First-principles data

aqueous [TiCl$_3$(H$_2$O)$_3$]⁺ ion, octahedral, singlet | ωB97M-V/SMD//B3LYP-D4 with no outer waters | intrinsic atomic orbital partial charge on titanium: 1.20 e | mean partial charge per chlorine ligand in the intrinsic atomic orbital basis: -0.30 e | mean IAO partial charge on the H₂O ligands: 0.24 e | maximum hydrogen IAO charge: 0.454 e
[Ti(OH)$_4$(H$_2$O)$_2$] species in an aqueous medium, distorted octahedral, singlet | ωB97M-V/SMD//B3LYP-D4 with no outer waters | intrinsic atomic orbital partial charge on titanium: 1.49 e | mean partial charge per coordinated hydroxide in the intrinsic atomic orbital basis: -0.43 e | mean IAO partial charge on the H₂O ligands: 0.12 e | maximum hydrogen IAO charge: 0.427 e
[Ti(C$_2$H$_4$NO$_2$)$_2$(OH)$_2$] species in an aqueous medium, distorted octahedral, singlet, ligand bound by 2 amine N and 2 carboxyl O; ligand, in any protonation state: glycinate | ωB97M-V/SMD//B3LYP-D4 with no outer waters | intrinsic atomic orbital partial charge on titanium: 1.46 e | mean intrinsic atomic orbital charge per glycinate ligand: -0.39 e | mean partial charge per coordinated hydroxide in the intrinsic atomic orbital basis: -0.34 e | maximum hydrogen IAO charge: 0.415 e
TiCl(OH)$_4$⁻ (aq), trigonal bipyramidal, singlet | ωB97M-V/SMD//B3LYP-D4 with no outer waters | intrinsic atomic orbital partial charge on titanium: 1.47 e | net charge on the Cl ligand from IAO population analysis: -0.72 e | mean partial charge per coordinated hydroxide in the intrinsic atomic orbital basis: -0.44 e | maximum hydrogen IAO charge: 0.408 e
[Ti(H$_3$SiO$_4$)(OH)$_3$(H$_2$O)$_2$] species in an aqueous medium, distorted octahedral, singlet, ligand bound by 1 O, protonated at O ×3; ligand, in any protonation state: silicate | ωB97M-V/SMD//B3LYP-D4 with no outer waters | intrinsic atomic orbital partial charge on titanium: 1.48 e | Σq_IAO over the H$_3$SiO$_4$ ligand: -0.51 e | mean partial charge per coordinated hydroxide in the intrinsic atomic orbital basis: -0.40 e | mean IAO partial charge on the H₂O ligands: 0.12 e | maximum hydrogen IAO charge: 0.434 e
[Ti(C$_6$H$_4$O$_2$)(OH)$_2$(H$_2$O)$_2$] species in an aqueous medium, distorted octahedral, singlet, ligand bound by 2 phenolic O; ligand, in any protonation state: catecholate | ωB97M-V/SMD//B3LYP-D4 with no outer waters | intrinsic atomic orbital partial charge on titanium: 1.49 e | intrinsic atomic orbital charge on the catecholate ligand: -1.06 e | mean IAO partial charge on the H₂O ligands: 0.17 e | mean partial charge per coordinated hydroxide in the intrinsic atomic orbital basis: -0.38 e | maximum hydrogen IAO charge: 0.442 e
[Ti(H$_3$SiO$_4$)$_2$(H$_2$O)$_4$]2+ in water, octahedral, singlet, ligand bound by 2 O, protonated at O ×6; ligand, in any protonation state: silicate | ωB97M-V/SMD//B3LYP-D4 with no outer waters | intrinsic atomic orbital partial charge on titanium: 1.55 e | mean q$_{IAO}$ per H$_3$SiO$_4$ ligand: -0.22 e | mean IAO partial charge on the H₂O ligands: 0.22 e | maximum hydrogen IAO charge: 0.458 e
Ti(HPO$_4$)(OH)$_3$(H$_2$O)$_2$⁻ (aq), distorted octahedral, singlet, ligand bound by 1 phosphoryl O, protonated at phosphoryl O; ligand, in any protonation state: phosphate | ωB97M-V/SMD//B3LYP-D4 with no outer waters | intrinsic atomic orbital partial charge on titanium: 1.48 e | Σq_IAO over the HPO$_4$ ligand: -1.41 e | mean partial charge per coordinated hydroxide in the intrinsic atomic orbital basis: -0.40 e | mean IAO partial charge on the H₂O ligands: 0.07 e | maximum hydrogen IAO charge: 0.427 e
[TiO(CH$_4$N$_2$O)(OH)$_2$(H$_2$O)$_2$] species in an aqueous medium, distorted octahedral, singlet, ligand bound by 1 carbonyl O; ligand, in any protonation state: urea | ωB97M-V/SMD//B3LYP-D4 with no outer waters | intrinsic atomic orbital partial charge on titanium: 1.37 e | intrinsic atomic orbital charge on the urea ligand: 0.18 e | oxo ligand charge (IAO): -0.76 e | mean partial charge per coordinated hydroxide in the intrinsic atomic orbital basis: -0.51 e | mean IAO partial charge on the H₂O ligands: 0.11 e | maximum hydrogen IAO charge: 0.430 e
[TiO(H$_2$O)$_5$]2+ in water, octahedral, singlet | ωB97M-V/SMD//B3LYP-D4 with no outer waters | intrinsic atomic orbital partial charge on titanium: 1.46 e | mean IAO partial charge on the H₂O ligands: 0.22 e | oxo ligand charge (IAO): -0.54 e | maximum hydrogen IAO charge: 0.457 e
aqueous [TiOF3(OH)]²⁻, distorted square pyramidal, singlet | ωB97M-V/SMD//B3LYP-D4 with no outer waters | intrinsic atomic orbital partial charge on titanium: 1.48 e | mean partial charge per fluorine ligand in the intrinsic atomic orbital basis: -0.66 e | net charge of the coordinated OH group in the intrinsic atomic orbital basis: -0.61 e | oxo ligand charge (IAO): -0.88 e | maximum hydrogen IAO charge: 0.373 e
[TiF$_3$(H$_2$O)$_3$] species in an aqueous medium, octahedral, doublet | ωB97M-V/SMD//B3LYP-D4 with no outer waters | intrinsic atomic orbital partial charge on titanium: 1.45 e | mean partial charge per fluorine ligand in the intrinsic atomic orbital basis: -0.64 e | mean IAO partial charge on the H₂O ligands: 0.15 e | maximum hydrogen IAO charge: 0.436 e | spin population ρ$_s$(Ti): 0.96
aqueous [TiO(C4H2O4)(H2O)3], distorted octahedral, singlet, ligand bound by 2 carboxyl O; ligand, in any protonation state: maleate | ωB97M-V/SMD//B3LYP-D4 with no outer waters | intrinsic atomic orbital partial charge on titanium: 1.41 e | intrinsic atomic orbital charge on the maleate ligand: -1.26 e | oxo ligand charge (IAO): -0.62 e | mean IAO partial charge on the H₂O ligands: 0.16 e | maximum hydrogen IAO charge: 0.448 e